* Bi2 Cl1 S4 Sc1 (010) surface (space group C2/m), 5.9 Å film: PBEsol electron affinity 4.77 eV
* palladium selenite, substitutional P on the O site (P_O) (3-fold site) in a sheet, 1 in 18: HSE03 (remark: doubtful) electron affinity 4.00 eV
* AgNbSe3 (space group Cmcm), (100) surface, 3.5 Å film: r²SCAN electron affinity 5.04 eV
* S10 Sn4 Zr1 (space group C2/m), nanosheet, 2 layers: rVV10 electron affinity 5.92 eV
* Ba1 Li1 P1 (11-20) surface (space group P6_3/mmc), 6.7 Å film: r²SCAN electron affinity 2.46 eV
* Ag1 Br4 Cs5 (110) surface (space group I4/mmm), 7.2 Å film: PBEsol+D3 electron affinity 0.97 eV
* sodium hexachlorozirconate (space group R-3), nanosheet, 2 layers: r2SCAN+D3(BJ) electron affinity 4.26 eV
* KCdSbCl6 (space group P312), (11-20) surface, 13.7 Å film: N12 electron affinity 3.23 eV
* Al1 In4 P4 Sb1 (11-20) surface (space group Cm), 4.2 Å film: r2SCAN+D3(BJ) electron affinity 3.57 eV
* Cu2O (space group Pn-3m), (311) surface, 3.8 Å film: HSE06 electron affinity 3.93 eV [lab value: Cu2O (Pn-3m): electron affinity 3.1 eV (approximate value)]
* I5 In4 Tl1 (100) surface (space group Immm), 4.8 Å film: HSE06 electron affinity 2.33 eV
* SnGeSeTe (space group R3m), (11-20) surface, 4.2 Å film: PBEsol electron affinity 3.93 eV